PBEsol ΔSCF on r2SCAN geometries gives substitutional Ga adjacent to a Cu interstitial in diamond cubic Si (charge 0, atom: Si with 3 Si at 2.35 to 2.37 Å, 1 Ga at 2.44 Å and 1 Cu at 2.69 Å, 2.4 Å from the defect) (remark: such values missed their lab check; one k-point can split like atoms by about 0.3 eV; the frozen core may make Si's shifts 10 to 20% too large) a Si 2p binding energy shift with respect to the pristine bulk of -0.20 eV.
PBEsol ΔSCF on HSE06 geometries gives a Si atom (bonded to 4 C at 1.78 to 1.92 Å; 1.8 Å from the defect's centre; 1.4 Å into the 4H-SiC from the interface at the C face (000-1) of 4H-SiC) at a C dangling bond (backed by three Si) (charge -1; 0.9 Å into the 4H-SiC from the interface at the C face (000-1) of 4H-SiC) in a stack of SiO2 on the polar faces of 4H-SiC (model 4) (remark: atoms' shifts narrowly missed their lab check; one small model of the interface; the frozen core made Si's shifts 12% too large in test molecules) a Si 2p XPS chemical shift from the mean binding energy in the defect-free 4H-SiC interior of -1.03 eV, a Si 2p core-level shift in the initial-state approximation, relative to the average for atoms inside the 4H-SiC in the absence of the defect of -1.13 eV and a Si 2p CLS, final-state part (ref. mean line inside defect-free 4H-SiC) of 0.10 eV.
r2SCAN ΔSCF on HSE06 geometries predicts that a Si atom (bonded to 2 O at 1.59 to 1.61 Å, 1 Cl at 2.10 Å and 1 Si at 2.38 Å; bonded to the added Cl; 0.6 Å into the Si from the interface) at a regular Si-Si bond with added H and Cl (charge 0; 1.0 Å into the Si from the interface) in a stack of Si(001)–SiO2 interface model 2 (remark: atoms' shifts narrowly missed their lab check; one small model of the interface; the frozen core made Si's shifts 12% too large in test molecules) has a Si 2p core-level shift relative to the mean binding energy inside defect-free Si of 2.75 eV.
HSE06 ΔSCF gives a Si atom (bonded to 1 H at 1.50 Å and 3 Si at 2.37 to 2.38 Å; 5.0 Å from the defect's centre; 0.6 Å into the Si from the Si/SiO2 interface at the channel's lower face) at interstitial H (charge +1; 1.5 Å into the amorphous SiO2 from the SiO2/HfO2 interface nearest the channel's lower face) in a stack of HfO2 on SiO2/Si(110) (remark: atoms' shifts narrowly missed their lab check; one small model of the interface; the frozen core made Si's shifts 12% too large in test molecules) a Si 2p core-level shift relative to the same atom in the defect-free structure of 0.19 eV.
PBEsol ΔSCF on HSE06 geometries gives a Si atom (bonded to 2 O at 1.62 to 1.64 Å and 2 Si at 2.33 to 2.37 Å; 0.2 Å into the amorphous SiO2 from the interface) in a stack of SiO2 on relaxed Si0.5Ge0.5(001) (remark: atoms' shifts narrowly missed their lab check; one small model of the interface; the alloy is an ordered stand-in; the frozen core made Si's shifts 12% too large in test molecules; includes this model's interface dipole) a ΔEB(Si 2p) referenced to the average line position inside the Si0.5Ge0.5 of 1.37 eV, an initial-state shift ΔEB of the Si 2p level relative to its mean in the interior of the Si0.5Ge0.5 of 0.52 eV and a screening contribution to the Si 2p binding energy shift relative to the average in the Si0.5Ge0.5 interior of 0.85 eV.
HSE06 ΔSCF predicts that a Si atom (bonded to 3 Si at 2.35 Å and 1 Ge at 2.38 Å; 8.9 Å into the Si0.75Ge0.25 from the interface) in a stack of SiO2/Si0.75Ge0.25(001) stack with the Si0.75Ge0.25 coherently strained to silicon (remark: atoms' shifts narrowly missed their lab check; one small model of the interface; the alloy is an ordered stand-in; the frozen core made Si's shifts 12% too large in test molecules) has a ΔEB(Si 2p) referenced to the average line position inside the Si0.75Ge0.25 of -0.01 eV.
HSE06 ΔSCF predicts that a Si atom (bonded to 4 O at 1.61 to 1.63 Å; 1.7 Å into the amorphous SiO2 from the interface) in a stack of SiO2/Si3N4 stack (remark: atoms' shifts narrowly missed their lab check; one small model of the interface; the frozen core made Si's shifts 12% too large in test molecules; includes this model's interface dipole) has a ΔEB(Si 2p) referenced to the average line position inside the a-Si3N4 layer of 1.46 eV.
HSE06 ΔSCF on r2SCAN geometries gives C at the N position adjacent to C at the Si position in beta-Si3N4 (charge -1, on the N site with 3 Si at 1.73 to 1.74 Å, atom: Si with 3 N at 1.73 to 1.75 Å and 1 C at 1.81 Å, 1.8 Å from the defect) (remark: such values missed their lab check; the frozen core may make Si's shifts 10 to 20% too large) a Si 2p binding energy shift with respect to the pristine bulk of -1.05 eV.
HSE06 ΔSCF on r2SCAN geometries gives Sn at the Ge position adjacent to a vacancy on the Si sublattice in zinc blende SiGe in #216 (an ordered alloy, charge -2, atom: Si with 3 Ge at 2.40 to 2.44 Å and 1 Sn at 2.74 Å, 2.3 Å from the defect) (remark: such values missed their lab check; one k-point can split like atoms by about 0.3 eV; the frozen core may make Si's shifts 10 to 20% too large) a Si 2p binding energy shift with respect to the pristine bulk of -0.90 eV.
r2SCAN ΔSCF predicts that C at the O position adjacent to a F interstitial in alpha-quartz SiO2 (charge -1, atom: Si with 3 O at 1.64 to 1.66 Å and 1 C at 1.74 Å, 1.7 Å from the defect) (remark: such values missed their lab check; the frozen core may make Si's shifts 10 to 20% too large) has a Si 2p binding energy shift with respect to the pristine bulk of -2.49 eV, a Si 2p initial-state CLS vs. defect-free bulk of -2.13 eV and a ΔEB(Si 2p) due to final-state effects (vs. the pristine host) of -0.36 eV.
HSE06 ΔSCF on r2SCAN geometries gives F at the O position adjacent to a vacancy on the O sublattice in hafnon (HfSiO4) (charge +1, atom: Si with 2 O at 1.65 Å and 1 F at 1.79 Å, 1.3 Å from the defect) (remark: such values missed their lab check; the frozen core may make Si's shifts 10 to 20% too large) a Si 2p binding energy shift with respect to the pristine bulk of -0.03 eV.
HSE06 ΔSCF gives a Si atom (bonded to 2 O at 1.62 Å and 2 N at 1.73 to 1.78 Å; 4.2 Å into the amorphous Si2N2O from the interface) in a stack of Si2N2O on Si(001) (remark: atoms' shifts narrowly missed their lab check; one small model of the interface; the frozen core made Si's shifts 12% too large in test molecules; includes this model's interface dipole) a core-level shift (CLS) of Si 2p from its mean binding energy at interior sites of the silicon layer of 3.25 eV.